Calculated properties

Cu in Fm-3m, Os migration by the vacancy mechanism, on Cu's site, paired with a vacancy of Cu by PBEsol on r2SCAN geometries (remark: the same calculation in r2SCAN missed its lab check on differences between solutes) => E_a for diffusion, equilibrium c_v 2.79 eV, diffusion activation energy at constant vacancy concentration 1.53 eV
rock salt GaN with Mg on 12.5% of the cation sites and Mo on 4.17% of the cation sites, stress-free, one quasi-random Ga40Mg6Mo2N48 cell by r2SCAN+rVV10 (remark: not checked against measurements) => lattice parameter a 4.240 Å
α-cristobalite SiO2(101) with 4.9 single silanols per nm², band of the antisymmetric C-H stretch of CH3 bonded to N (the lower in wavenumber of 2 such; 3 modes per cell) at the reacting site after the step O-SiMe3* + Sn(NMe2)4 → O-Sn(NMe2)3* + SiMe3(NMe2) (earlier: SiMe3(NMe2) binds at O-H and loses NMe2 as HNMe2), 1.6 nm² cell by rev-vdW-DF2 (remark: such values missed their lab check in r2SCAN+rVV10; the product may have lower forms) => harmonic vibrational frequency (intensity-weighted average) 2948 cm⁻¹
clean (001) face of TiSi2 in the C54 structure, O atom (bonded to C, and to Ti of the surface; one of 4 alike) of intact adsorbed dicobalt hexacarbonyl tert-butylacetylene, coverage 0.64 per nm² by RPBE ΔSCF on r2SCAN+rVV10 geometries (remark: not checked against measurements; the thin slab distorts; the surface is metastable, as it has a lower form; partly dissociated, with a bond stretched by over 18%) => ΔE_B(O 1s) + Φ(adsorbate-free surface), relative to gaseous Co2(CO)6(HC≡CtBu), O bonded to C -4.95 eV
MoCp2Cl2 adsorbed on Mo(110) precovered with 9.1 NH per nm², 1.75 nm² cell by r2SCAN+rVV10//rev-vdW-DF2 (remark: the same calculation in rev-vdW-DF2 missed its lab check on clean surfaces; the layer rearranges into a higher form than its reference, and a lower one may exist; an adsorbed state may be short-lived; it may split as it lands; the layer has a lower arrangement that the search missed; it binds differently on the clean surface) => weakening of adsorption relative to the clean surface (positive if weaker) 1.68 eV
wurtzite ZnO in P63mc, Ag on Zn's site next to interstitial Li, charge +1, spin 1/2, about Cs symmetry, nucleus: O with 3 Zn at 1.95 to 1.99 Å and 1 Ag at 2.03 Å, 2.03 Å from the atom with the most spin by HSE06 => PAW-sphere p spin population of the atom 0.154 electrons
amorphous In-Ga-Zn-O (In:Ga:Zn = 1:3:6), Ga atom (bonded to 4 O; 3.39 Å from the defect) at an O vacancy holding two H (charge +2; as one H on metal and a hydroxyl; the missing O was bonded to 1 Ga and 3 Zn; nearest metals Ga at 1.6 Å, Zn at 2.1 Å, Zn at 2.1 Å, Zn at 2.6 Å and In at 3.4 Å) by r²SCAN (remark: such values missed their lab check; a learned potential made the glass) => C_Q(⁷¹Ga) -19.2 MHz, η (EFG) 0.88
H-decorated O vacancy near the interface of amorphous La2O3 on amorphous SiO2, 1.8 Å into the amorphous La2O3 from interface 1 by HISS (remark: one site in one model; the defect moves or rebonds away from this site; a lower structure may be missing; the passivant doesn't stay bonded at the defect; includes a wider rearrangement of the stack; an unsure charge correction; not checked against measurements) => binding energy E_b referenced to an isolated H atom, positive for a bound state, for the Fermi level at the valence band maximum of amorphous La2O3 5.91 eV, H binding energy with E_F at midgap of a-La2O3 (free-atom reference, positive = bound) 3.23 eV
ordered Hf0.5Zr0.5O2 in Pc, no. 7, Ti atom occupying a Hf lattice site next to a N atom occupying an O lattice site (TiHf–NO), polar orthorhombic phase, Hf and Zr in alternate (001) planes, charge +3, on the O site with 2 Hf at 2.04 to 2.13 Å and 1 Zr at 2.17 Å, atom: O with 1 N at 1.45 Å, 1 Ti at 1.99 Å, 1 Zr at 2.42 Å and 1 Hf at 2.77 Å, 1.5 Å from the defect by HSE06 ΔSCF on r2SCAN geometries (remark: such values missed their lab check) => O 1s core-level shift relative to the same site in the perfect crystal 2.94 eV, O 1s BE shift referenced to the mean over O sites in the pristine host 2.70 eV
Ga dangling bond (backed by three N) with added SH near the interface of HfO2 on GaN(0001), 0.7 Å into the GaN from interface 1, the Ga face, (0001), of GaN against HfO2 by HSE06 (remark: one site in one model; the passivant also bonds to other atoms; its depth differs with its charge) => M_tot (spin) for charge state 0 0.00 μB
unsupported 12-cation-layer (011) slab cleaved from ferroelectric o-HfO2 (Pca21), polar axis c, with 3 H2O taken up on each face and 1 × (H⁺ taken off on the positive face and H⁺ added on the negative face) per 37 Å² cell by r2SCAN+rVV10 (remark: not checked against measurements; the bare film is only metastable) => cumulative H2O adsorption energy per cell on the initially bare film (negative if energetically favoured) -11.168 eV
β-gallium(III) oxide, Mg atom occupying a Ga lattice site next to a Fe atom occupying a Ga lattice site (MgGa–FeGa), in its lowest form at each charge by DD-r2SCAN (remark: the supercell may bias an open shell's anisotropy; not checked against measurements) => dΔE_f/dε for (001) in-plane biaxial strain (positive in tension), q = +1, ε_F = 0 at the VBM 21 meV/%, first derivative of the defect formation energy with respect to tensile strain, [100] uniaxial stress, q = +1, Fermi level pinned at the top of the valence band 15 meV/%
amorphous ternary oxide containing indium and zinc in a mole ratio of 1 to 3, O atom (neighbours Zn at 2.01 Å (which has 4 O), Zn at 2.04 Å (3 O), Zn at 2.05 Å (4 O), Zn at 2.10 Å (4 O), Zn at 2.44 Å (5 O); 3.21 Å from the defect) at an O vacancy with one H 2.2 Å away (charge -1; as H on metal; the missing O was bonded to 1 In and 3 Zn; the metals nearest to the vacant site are Zn at 1.6 Å, In at 1.9 Å, Zn at 2.1 Å, Zn at 2.2 Å and Zn at 3.2 Å) by HSE06 on r2SCAN geometries (remark: such values missed their lab check; a learned potential made the glass; the structure isn't a minimum in HSE06; it may ionize in a larger cell; metals trap two of the electrons, and in HSE06 such forms are almost never as stable as charge +1) => oxygen-17 quadrupolar coupling C_Q -4.13 MHz, η (EFG) 0.79
third transition state in the aqueous cleavage of the Si-O bond of Si(CH3)(OH)2-OSi(OH)3 (a cluster model of a low-k organosilicate) by HF2⁻ with NH4⁺, 3 further explicit waters, etchant at 1 mol/L, its parts already together, associative path; at this point: H transfer by ωB97M-V/SMD//B3LYP-D4 => Si–O(leaving group) Wiberg bond index 0.40, net atomic charge of the silicon centre from intrinsic atomic orbitals 1.83 e, IAO charge on the leaving O -0.93 e
gaseous TeOF2, name: difluorooxotellurium by binary-encounter-Bethe (BEB) theory on G0W0 levels//ωB97X-D3(BJ) (remark: not checked against measurements) => total cross section for ionization by electron impact at 12 eV 0.0220 Å², total cross section for ionization by electron impact at 15 eV 0.491 Å², total cross section for ionization by electron impact at 20 eV 1.86 Å², total cross section for ionization by electron impact at 30 eV 4.26 Å², total cross section for ionization by electron impact at 50 eV 6.67 Å², total cross section for ionization by electron impact at 70 eV 7.54 Å²
Pd2Si in P-62m, interstitial Cd by optB86b-vdW on r2SCAN geometries (remark: not checked against measurements) => Cd defect formation energy (reference: elemental bulk Cd) 0.77 eV